{"compound": "Bi2Hg3Se2Cl8", "space_group": "C2/m", "method": "HSE06", "theoretical VBM–CBM gap [eV]": 4.12}
{"compound": "Ba2NdGaO5", "space_group": "P21", "method": "r²SCAN", "maximum thickness-mode coupling k_t² for longitudinal bulk acoustic waves [%]": 3.2, "d33,max [pC/N]": 11.6, "largest e33 over all crystal orientations [C m⁻²]": 0.92, "largest transverse piezoelectric stress coefficient e31,f of a film clamped in plane [C m⁻²]": 1.42, "maximum longitudinal piezoelectric voltage coefficient [mV m/N]": 58.6, "(e31,f²/ε)_max [GPa]": 7.1}
{"compound": "rhombohedral rubidium potassium silver antimonide RbK4AgSb2", "space_group": "R-3m", "method": "a learned potential, at 300 K with vibrations, on a structure that the potential relaxed and DFT didn't", "MLIP atomic volume at 300 K with phonon contributions [Å^3/atom]": 37.70}
{"compound": "Hg3B2F7", "space_group": "R-3m", "method": "r²SCAN+rVV10", "transparency bandwidth above the lowest plasmon energy [eV]": 0.30, "width of the hyperbolic energy window [eV]": 0.58, "chroma in the L*a*b* color space": 48, "lightness index L*": 64, "a* (CIE 1976 L*a*b*)": 7, "CIE 1976 colour parameter b*": 47}
{"compound": "tetragonal intermetallic TiIn3", "space_group": "I4/mmm", "method": "r²SCAN", "magnetization M [μB per atom]": 0.00}
{"compound": "hexagonal strontium nickel germanide SrNi2Ge", "space_group": "P6_3/mmc", "method": "r²SCAN, for the best-conducting or the mean polarisation", "remark": "above a zero of ε1 at 3.79 eV that is too damped to count", "lowest plasmon energy for the most conductive or the average polarisation [eV]": 12.37}
{"compound": "rhombohedral copper nickel fluoride CuNiF6", "space_group": "R-3", "method": "r²SCAN+U", "maximum atomic magnetic moment μ_max [μB]": 2.17, "Js [T]": 0.13}
{"compound": "RbKBr6", "space_group": "P2/m", "method": "r²SCAN with independent particles and HSE06's gap, where absorption reaches 1 per μm", "remark": "by direct transitions alone, 0.26 eV above the indirect gap", "photon energy at which the absorption coefficient reaches 1 μm⁻¹ [eV]": 3.53}
{"compound": "Zn2GaSbN4", "space_group": "Pc", "system": "temperature: 300", "method": "Boltzmann equation in PBEsol", "PBEsol-BTE ⟨κ_lat⟩ at 300 K [W/(m K)]": 53.37, "smallest principal value of the PBEsol BTE lattice thermal conductivity tensor at 300 K [W/(m K)]": 50.05, "ratio of highest to lowest directional lattice thermal conductivity at 300 K from the Boltzmann transport equation with PBEsol": 1.15, "mean frequency-normalised phonon broadening at 300 K from Boltzmann transport with the PBEsol functional [%]": 0.5, "fraction of lattice thermal conductivity due to wave-like tunneling at 300 K from the Boltzmann transport equation with PBEsol [%]": 0.0}
{"compound": "TaNb2C3", "space_group": "P63/mmc", "method": "isotropic Eliashberg theory in PBEsol", "isotropic Eliashberg Tc [K]": 9.6}
{"compound": "Li2TiVO4", "space_group": "P2/m", "method": "r²SCAN+U", "formation energy per atom [eV/atom]": -2.69}
{"compound": "orthorhombic As1 Te1 Ti1", "space_group": "Immm", "method": "r²SCAN", "line resistivity at 8 nm linewidth and 300 K (square cross-section, r2SCAN) [μΩ-cm]": 88.0}
{"compound": "tetragonal cesium lutetium fluoride Cs2LuF5", "space_group": "I-4m2", "method": "r²SCAN", "remark": "without LO-TO splitting", "highest Γ-point phonon frequency [1/cm]": 465}
{"compound": "rhombohedral cerium ytterbium nitride CeYbN2", "space_group": "R-3m", "method": "r²SCAN", "magnetization M [μB per atom]": 0.02}
{"compound": "cubic barium rhodium phosphide BaRhP", "space_group": "P2_13", "method": "r²SCAN", "average volume per atom [Å^3/atom]": 22.9}
{"compound": "cubic Ac2 Ge3 O9", "space_group": "I23", "system": "start: HSE06", "method": "GW (G₀W₀@HSE06)", "theoretical VBM–CBM gap [eV]": 4.23}